DFT results

Q: What does r²SCAN+rVV10 give for yttrium-doped HfO₂ in the polar Pca2_1 phase, Y on 6.25% of cation sites with compensating V_O on 1.56% of O sites (coherently strained (001) film, +1% biaxial, disorder represented by one Hf₃₀Y₂O₆₃ quasirandom cell, single ferroelectric domain, 1-axis long, 3-axis parallel to the fluorite-referenced polarization) (remark: not checked against measurements)?
A: The stiffness matrix element C44 is 89 GPa, the stiffness matrix element C55 is 79 GPa and the stiffness matrix element C66 is 116 GPa.

Q: What does GGA-PBEsol give for polar o-phase ZrO₂ (Pca2_1) doped with Y on 6.25% of cation sites, with 1.56% of the O sites vacant for charge compensation and a further 3.12% vacant uncompensated (zero stress, single Zr₃₀Y₂O₆₁ SQS, single domain, axis 1 ∥ long axis, axis 3 ∥ P (fluorite reference)) (remark: not checked against measurements)?
A: The stiffness matrix element C44 is 75 GPa, the stiffness matrix element C55 is 75 GPa and the stiffness matrix element C66 is 102 GPa.

Task: estimate the DFT-LDA result for polar orthorhombic (Pca21) Hf0.5Zr0.5O2 with Ce on 6.25% of the cation sites ((111) film at -1% biaxial strain, one quasi-random Hf15Zr15Ce2O64 cell, single domain, axis 1 the long one and 3 along the polarization as counted from fluorite) (remark: not checked against measurements).
Answer: stiffness matrix element C44 89 GPa, stiffness matrix element C55 95 GPa and stiffness matrix element C66 133 GPa

Q: What does HSE give for polar orthorhombic (Pca21) ZrO2 with Y on 3.12% of the cation sites and Ta on 3.12% of the cation sites (stress-free, one quasi-random Zr30YTaO64 cell, single domain, axis 1 the long one and 3 along the polarization as counted from fluorite) (remark: not checked against measurements)?
A: The stiffness matrix element C44 is 89 GPa, the stiffness matrix element C55 is 81 GPa and the stiffness matrix element C66 is 120 GPa.

Task: estimate the DFT-LDA result for polar orthorhombic (Pca21) ZrO2 with Ga on 6.25% of the cation sites and Ta on 6.25% of the cation sites (stress-free, one quasi-random Zr28Ga2Ta2O64 cell, single domain, axis 1 the long one and 3 along the polarization as counted from fluorite) (remark: not checked against measurements).
Answer: stiffness matrix element C44 79 GPa, stiffness matrix element C55 83 GPa and stiffness matrix element C66 117 GPa

Task: estimate the GGA-PBEsol result for Al- and W-codoped o-ZrO₂ (Pca2₁), Al at 6.25% and W at 3.12% of the cation sublattice (zero stress, single Zr₂₉Al₂WO₆₄ SQS, single domain, axis 1 ∥ long axis, axis 3 ∥ P (fluorite reference)) (remark: not checked against measurements).
Answer: stiffness matrix element C44 71 GPa, stiffness matrix element C55 55 GPa and stiffness matrix element C66 95 GPa

Task: estimate the r²SCAN+rVV10 result for lanthanum-doped HfO₂ in the polar Pca2_1 phase, La on 12.5% of cation sites with compensating V_O on 3.12% of O sites (zero stress, single Hf₂₈La₄O₆₂ SQS, single domain, axis 1 ∥ long axis, axis 3 ∥ P (fluorite reference)) (remark: not checked against measurements).
Answer: stiffness matrix element C44 75 GPa, stiffness matrix element C55 64 GPa and stiffness matrix element C66 87 GPa

Q: What does GGA-PBEsol give for lanthanum-doped ZrO₂ in the polar Pca2_1 phase, La on 6.25% of cation sites with compensating V_O on 1.56% of O sites (coherently strained (111) film, 0% biaxial, disorder represented by one Zr₃₀La₂O₆₃ quasirandom cell, single ferroelectric domain, 1-axis long, 3-axis parallel to the fluorite-referenced polarization) (remark: not checked against measurements)?
A: The stiffness matrix element C44 is 76 GPa, the stiffness matrix element C55 is 71 GPa and the stiffness matrix element C66 is 102 GPa.

Task: estimate the DFT-LDA result for polar orthorhombic (Pca21) HfO2 with uncompensated vacancies on 3.12% of the O sites ((001) film at 0% biaxial strain, Hf32O62 cell, single domain, axis 1 the long one and 3 along the polarization as counted from fluorite) (remark: not checked against measurements).
Answer: stiffness matrix element C44 95 GPa, stiffness matrix element C55 102 GPa and stiffness matrix element C66 144 GPa

Q: What does r²SCAN give for polar orthorhombic (Pca21) ZrO2 with Al on 6.25% of the cation sites and compensating vacancies on 1.56% of the O sites ((001) film at +1% biaxial strain, one quasi-random Zr30Al2O63 cell, single domain, axis 1 the long one and 3 along the polarization as counted from fluorite) (remark: not checked against measurements; the polar phase is strongly distorted)?
A: The stiffness matrix element C44 is 67 GPa, the stiffness matrix element C55 is 40 GPa and the stiffness matrix element C66 is 75 GPa.

Q: What does r²SCAN give for gadolinium-doped ZrO₂ in the polar Pca2_1 phase, Gd on 6.25% of cation sites with compensating V_O on 1.56% of O sites (coherently strained (001) film, +3% biaxial, disorder represented by one Zr₃₀Gd₂O₆₃ quasirandom cell, single ferroelectric domain, 1-axis long, 3-axis parallel to the fluorite-referenced polarization) (remark: not checked against measurements)?
A: The stiffness matrix element C44 is 67 GPa, the stiffness matrix element C55 is 26 GPa and the stiffness matrix element C66 is 66 GPa.

Task: estimate the DFT-LDA result for Si- and Ce-codoped o-HfO₂ (Pca2₁), Si at 6.25% and Ce at 6.25% of the cation sublattice (zero stress, single Hf₂₈Si₂Ce₂O₆₄ SQS, single domain, axis 1 ∥ long axis, axis 3 ∥ P (fluorite reference)) (remark: not checked against measurements).
Answer: stiffness matrix element C44 80 GPa, stiffness matrix element C55 62 GPa and stiffness matrix element C66 108 GPa